Calculated properties

## Mn3Ag2Zn5 (P4/mmm, tetragonal)
MACE-MPA-0 (machine-learned potential) results
elastic stiffness c44: 61.80 GPa
νH: 0.308
isotropic aggregate VP: 4.243 km s⁻¹
shear sound speed (polycrystalline): 2.236 km s⁻¹
elastic Debye temperature θD: 304.3 K

## Mo2FeGe2 (Pnnm, orthorhombic)
DFT-PBE results
magnetization M: 0.00 μB/atom

## Rb2SBr3I3 (R3m)
DFT (LDA) results
remark: doubtful
conduction-band effective mass: 0.20 m_0

## Y2InN3 (P-3m1, trigonal), [0001] axis strained uniaxially by +2%
PET-OMAD-S (machine-learned potential) results
ΔE vs. the undeformed cell: 4.366 meV per atom
uniaxial stress σ (positive in tension): 5.190 GPa

## Si3As4 (P31c, trigonal)
DFT-PBEsol results
cell length a: 10.04 Å
c lattice constant: 7.278 Å
volumetric mass density: 4.014 g/cm^3
mean nearest-neighbor separation: 2.373 Å
d_min(As–first shell): 2.359 Å
longest center-to-vertex distance in the As coordination polyhedron: 2.428 Å

## NbFeP (F-43m, cubic)
PET-OMat-S (machine-learned potential) results
lowest Γ-point phonon frequency excluding acoustic modes (imaginary reported as negative): 283.6 cm-1

## Ba3ZrTi2O9 (Pmm2, orthorhombic)
DFT-r2SCAN results
longest center-to-vertex distance in the Ba coordination polyhedron: 3.005 Å

## Al3As2P (Cmc21, orthorhombic)
SCAN results
remark: doubtful
conduction-band effective mass: 0.31 m_0

## CdHgZnTe3 (Imm2, orthorhombic)
DFT-PBEsol results
E_f: -0.29 eV per atom

## titanium ditelluride, isolated sheet
DFT-PBEsol results
DOS within ~0.4 eV of EF: 0.491 states/eV per atom

## InScO3 (R-3c)
MACE-MPA-0 (machine-learned potential) results
elastic stiffness c44: 59.89 GPa
νH: 0.344
isotropic aggregate VP: 6.085 km s⁻¹
shear sound speed (polycrystalline): 2.967 km s⁻¹
elastic Debye temperature θD: 424.8 K

## Cu2Al2SSe3 (C2, monoclinic)
DFT (LDA) results
hole effective mass (harmonic mean over directions): 0.377 m_0